Relaxed structures from a DFT study of NbN (Fm-3m); under a constant hydrostatic pressure of 8 GPa, in tension along [100]

They can include metastable forms, forms that only their symmetry keeps from distorting, and reference structures, such as a clean host or a free molecule. Many lattices were held, and may come from another functional.

The crystal (NbN), relaxed in r2SCAN with its tensile strain held at 1% and its other strains free, under a hydrostatic pressure of 8 GPa:
{"group": "I4/mmm", "cell": {"a": 3.09, "c": 4.421}, "sites": [["N", "2b", 0, 0, 0.5], ["Nb", "2a", 0, 0, 0]]}

The crystal (NbN), relaxed in r2SCAN with its tensile strain held at 2.5% and its other strains free, under a hydrostatic pressure of 8 GPa:
{"group": "I4/mmm", "cell": {"a": 3.082, "c": 4.486}, "sites": [["N", "2b", 0, 0, 0.5], ["Nb", "2a", 0, 0, 0]]}

The crystal (NbN), relaxed in r2SCAN with its tensile strain held at 5% and its other strains free, under a hydrostatic pressure of 8 GPa:
{"group": "I4/mmm", "cell": {"a": 3.069, "c": 4.596}, "sites": [["N", "2b", 0, 0, 0.5], ["Nb", "2a", 0, 0, 0]]}

The crystal (NbN), relaxed in r2SCAN with its tensile strain held at 7.5% and its other strains free, under a hydrostatic pressure of 8 GPa:
{"group": "I4/mmm", "cell": {"a": 3.056, "c": 4.705}, "sites": [["N", "2b", 0, 0, 0.5], ["Nb", "2a", 0, 0, 0]]}

The crystal (NbN), relaxed in r2SCAN with its tensile strain held at 10% and its other strains free, under a hydrostatic pressure of 8 GPa:
{"group": "I4/mmm", "cell": {"a": 3.044, "c": 4.815}, "sites": [["N", "2b", 0, 0, 0.5], ["Nb", "2a", 0, 0, 0]]}

The crystal (NbN), relaxed in r2SCAN with its tensile strain held at 15% and its other strains free, under a hydrostatic pressure of 8 GPa:
{"group": "I4/mmm", "cell": {"a": 3.02, "c": 5.033}, "sites": [["N", "2b", 0, 0, 0.5], ["Nb", "2a", 0, 0, 0]]}

The crystal (NbN), relaxed in r2SCAN with its tensile strain held at 17.5% and its other strains free, under a hydrostatic pressure of 8 GPa:
{"group": "I4/mmm", "cell": {"a": 3.009, "c": 5.143}, "sites": [["N", "2b", 0, 0, 0.5], ["Nb", "2a", 0, 0, 0]]}

The crystal (NbN), relaxed in r2SCAN with its tensile strain held at 12.5% and its other strains free, under a hydrostatic pressure of 8 GPa:
{"group": "I4/mmm", "cell": {"a": 3.032, "c": 4.924}, "sites": [["N", "2b", 0, 0, 0.5], ["Nb", "2a", 0, 0, 0]]}

The crystal (NbN), relaxed in PBEsol with its tensile strain held at 1% and its other strains free, under a hydrostatic pressure of 8 GPa:
{"group": "I4/mmm", "cell": {"a": 3.069, "c": 4.391}, "sites": [["N", "2b", 0, 0, 0.5], ["Nb", "2a", 0, 0, 0]]}

The crystal (NbN), relaxed in PBEsol with its tensile strain held at 2.5% and its other strains free, under a hydrostatic pressure of 8 GPa:
{"group": "I4/mmm", "cell": {"a": 3.062, "c": 4.456}, "sites": [["N", "2b", 0, 0, 0.5], ["Nb", "2a", 0, 0, 0]]}

The crystal (NbN), relaxed in PBEsol with its tensile strain held at 5% and its other strains free, under a hydrostatic pressure of 8 GPa:
{"group": "I4/mmm", "cell": {"a": 3.05, "c": 4.565}, "sites": [["N", "2b", 0, 0, 0.5], ["Nb", "2a", 0, 0, 0]]}

The crystal (NbN), relaxed in PBEsol with its tensile strain held at 7.5% and its other strains free, under a hydrostatic pressure of 8 GPa:
{"group": "I4/mmm", "cell": {"a": 3.037, "c": 4.673}, "sites": [["N", "2b", 0, 0, 0.5], ["Nb", "2a", 0, 0, 0]]}

The crystal (NbN), relaxed in PBEsol with its tensile strain held at 10% and its other strains free, under a hydrostatic pressure of 8 GPa:
{"group": "I4/mmm", "cell": {"a": 3.025, "c": 4.782}, "sites": [["N", "2b", 0, 0, 0.5], ["Nb", "2a", 0, 0, 0]]}

The crystal (NbN), relaxed in PBEsol with its tensile strain held at 15% and its other strains free, under a hydrostatic pressure of 8 GPa:
{"group": "I4/mmm", "cell": {"a": 3.003, "c": 4.999}, "sites": [["N", "2b", 0, 0, 0.5], ["Nb", "2a", 0, 0, 0]]}

The crystal (NbN), relaxed in PBEsol with its tensile strain held at 17.5% and its other strains free, under a hydrostatic pressure of 8 GPa:
{"group": "I4/mmm", "cell": {"a": 2.993, "c": 5.108}, "sites": [["N", "2b", 0, 0, 0.5], ["Nb", "2a", 0, 0, 0]]}

The crystal (NbN), relaxed in PBEsol with its tensile strain held at 12.5% and its other strains free, under a hydrostatic pressure of 8 GPa:
{"group": "I4/mmm", "cell": {"a": 3.014, "c": 4.891}, "sites": [["N", "2b", 0, 0, 0.5], ["Nb", "2a", 0, 0, 0]]}

The crystal (NbN), relaxed in RPBE with its tensile strain held at 1% and its other strains free, under a hydrostatic pressure of 8 GPa:
{"group": "I4/mmm", "cell": {"a": 3.109, "c": 4.448}, "sites": [["N", "2b", 0, 0, 0.5], ["Nb", "2a", 0, 0, 0]]}

The crystal (NbN), relaxed in RPBE with its tensile strain held at 2.5% and its other strains free, under a hydrostatic pressure of 8 GPa:
{"group": "I4/mmm", "cell": {"a": 3.101, "c": 4.514}, "sites": [["N", "2b", 0, 0, 0.5], ["Nb", "2a", 0, 0, 0]]}

The crystal (NbN), relaxed in RPBE with its tensile strain held at 5% and its other strains free, under a hydrostatic pressure of 8 GPa:
{"group": "I4/mmm", "cell": {"a": 3.087, "c": 4.624}, "sites": [["N", "2b", 0, 0, 0.5], ["Nb", "2a", 0, 0, 0]]}

The crystal (NbN), relaxed in RPBE with its tensile strain held at 7.5% and its other strains free, under a hydrostatic pressure of 8 GPa:
{"group": "I4/mmm", "cell": {"a": 3.074, "c": 4.734}, "sites": [["N", "2b", 0, 0, 0.5], ["Nb", "2a", 0, 0, 0]]}

The crystal (NbN), relaxed in RPBE with its tensile strain held at 10% and its other strains free, under a hydrostatic pressure of 8 GPa:
{"group": "I4/mmm", "cell": {"a": 3.061, "c": 4.844}, "sites": [["N", "2b", 0, 0, 0.5], ["Nb", "2a", 0, 0, 0]]}

The crystal (NbN), relaxed in RPBE with its tensile strain held at 15% and its other strains free, under a hydrostatic pressure of 8 GPa:
{"group": "I4/mmm", "cell": {"a": 3.037, "c": 5.064}, "sites": [["N", "2b", 0, 0, 0.5], ["Nb", "2a", 0, 0, 0]]}

The crystal (NbN), relaxed in RPBE with its tensile strain held at 17.5% and its other strains free, under a hydrostatic pressure of 8 GPa:
{"group": "I4/mmm", "cell": {"a": 3.027, "c": 5.175}, "sites": [["N", "2b", 0, 0, 0.5], ["Nb", "2a", 0, 0, 0]]}

The crystal (NbN), relaxed in RPBE with its tensile strain held at 12.5% and its other strains free, under a hydrostatic pressure of 8 GPa:
{"group": "I4/mmm", "cell": {"a": 3.049, "c": 4.954}, "sites": [["N", "2b", 0, 0, 0.5], ["Nb", "2a", 0, 0, 0]]}
